Calculated properties

| Crystal | System | Functional | Remark | Result |
|---|---|---|---|---|
| H3PO4-mediated Si–O bond cleavage of SiF3-OH in water | 3 further explicit waters, etchant at 1 mol/L, associative path | LC-ωPBE-D3(BJ)/SMD//B3LYP-D4 | this method missed its lab check; the vibrations don't confirm a saddle | Gibbs energy of the first transition state relative to the separated reactants (Si-O forms, 25 °C) 31.5 kJ/mol |
| trimethylsilylated α-cristobalite SiO2(101) with 2.4 OSiMe3 and 2.4 OH per nm² | etch step (*O)Si(CH3)3 + HF(g) → (*O)SiF(CH3)2 + CH4(g) (HF replacing CH3), 1.63 nm² cell | ωB97M-V//r2SCAN+rVV10 with a CCSD(T) cluster correction | not checked against measurements; a better way to the gas may need less | desorption energy of the gaseous product 0.18 eV |
| antipolar o-Hf0.5Zr0.5O2 (Pbca) with 3.12% Mg cation substitution compensated by 1.56% vacancies on the O sublattice | clamped to the polar phase's (111) plane at -2% biaxial strain, in its own lowest orientation, one quasi-random Zr16Hf15MgO63 cell | r2SCAN+rVV10 | - | mean Bader charge of Mg 1.76 e; mean Bader charge of Hf 2.72 e; mean Bader charge of Zr 2.69 e; mean Bader charge of O -1.36 e |
| Pca2₁ HfO2 | (111) film at -1% biaxial strain, uniform polarization reversal with the polar and spacer layers swapping roles | PBEsol | not checked against measurements; another path to the same state is lower | switching barrier 84.5 meV per formula unit |